Computed values

C24H35I2NO5 (space group P1)
functional: r²SCAN+rVV10
electrons per atom (filled shells, C 2p): 2.8
band centre from the valence band top (filled shells, C 2p): -5.30 eV
electrons per atom (filled shells, H 1s): 0.7
band centre from the valence band top (filled shells, H 1s): -5.41 eV
electrons per atom (filled shells, O 2p): 4.5
band centre from the valence band top (filled shells, O 2p): -4.33 eV

C12H12AgNO3S (space group P2_1)
functional: r²SCAN+rVV10
electrons per atom (filled shells, Ag 4d): 9.9
band centre from the valence band top (filled shells, Ag 4d): -1.66 eV
electrons per atom (filled shells, C 2p): 2.9
band centre from the valence band top (filled shells, C 2p): -5.16 eV
electrons per atom (filled shells, O 2p): 4.9
band centre from the valence band top (filled shells, O 2p): -3.76 eV

In5Ti2Cl12 (space group C2/m)
functional: r²SCAN+U+rVV10
electrons per atom (filled shells, In 5s): 1.7
band centre from the valence band top (filled shells, In 5s): -3.58 eV
electrons per atom (filled shells, In 5p): 0.9
electrons per atom (filled shells, Ti 3d): 2.4
band centre from the valence band top (filled shells, Ti 3d): -3.79 eV
electrons per atom (filled shells, Cl 3p): 5.4

Al2 Ca2 H1 Mn1 O13 Si3 (space group P2_1/m)
functional: r²SCAN+U
electrons per atom (filled shells, Si 3p): 0.9
band centre from the valence band top (filled shells, Si 3p): -4.82 eV
electrons per atom (filled shells, O 2p): 5.2
band centre from the valence band top (filled shells, O 2p): -3.23 eV

Al1 H1 Na2 O9 Si3 (space group P-1)
functional: r2SCAN
electrons per atom (filled shells, Al 3p): 0.7
band centre from the valence band top (filled shells, Al 3p): -3.56 eV
electrons per atom (filled shells, H 1s): 0.4
band centre from the valence band top (filled shells, H 1s): -6.05 eV
electrons per atom (filled shells, Si 3p): 0.9
band centre from the valence band top (filled shells, Si 3p): -4.31 eV

Ag5Al4 (space group C2/m)
functional: r2SCAN
electrons per atom (filled shells, Ag 4d): 9.8
band centre from the Fermi level (filled shells, Ag 4d): -5.77 eV
electrons per atom (filled shells, Al 3p): 2.5
band centre from the Fermi level (filled shells, Al 3p): -4.16 eV

Ag2 In2 La1 Mg1 (space group P-3m1)
functional: r2SCAN
electrons per atom (filled shells, In 5s): 1.4
band centre from the Fermi level (filled shells, In 5s): -5.64 eV
electrons per atom (filled shells, In 5p): 2.7
band centre from the Fermi level (filled shells, In 5p): -2.05 eV

Ba1 Mg2 Pt1 Zn1 (space group I4mm)
functional: r2SCAN
electrons per atom (filled shells, Ba 5p): 6.0
band centre from the Fermi level (filled shells, Ba 5p): -13.71 eV
electrons per atom (filled shells, Pt 5d): 9.5
band centre from the Fermi level (filled shells, Pt 5d): -3.08 eV
electrons per atom (filled shells, Zn 3d): 10
band centre from the Fermi level (filled shells, Zn 3d): -7.45 eV